DFT results

Calculations on the gas-phase dissociative ionization e⁻ + CF2I → CF2⁺ + I + 2 e⁻ with ωB97M-V//ωB97X-D3(BJ) (remark: not checked against measurements) yield a 0 K thermochemical threshold energy of 12.02 eV.
With PBE0-D3(BJ)//ωB97X-D3(BJ), we obtain for the gas-phase ion-pair formation e⁻ + C2H2 → C2H⁻ + H⁺ + e⁻ (parent molecule: acetylene) (remark: not checked against measurements) a 0 K thermochemical threshold energy of 16.34 eV.
With B2GP-PLYP-D3(BJ)//ωB97X-D3(BJ), we obtain for the gas-phase dissociative ionization e⁻ + W(OH)2 → W(OH) + OH⁺ + 2 e⁻ (remark: not checked against measurements; a ground state's spin is unsure) a 0 K thermochemical threshold energy of 18.44 eV.
With r2SCAN-D4//ωB97X-D3(BJ), we obtain for the gas-phase dissociative ionization e⁻ + GeEtCl3 → GeEtCl2⁺ + Cl + 2 e⁻ (remark: not checked against measurements) a 0 K thermochemical threshold energy of 11.54 eV.